Simulation summary

Within r²SCAN, monoclinic ordered In<sub>0.125</sub>Al<sub>0.875</sub>N [Cm] is found to have an atomic volume of 11.0 Å³/atom.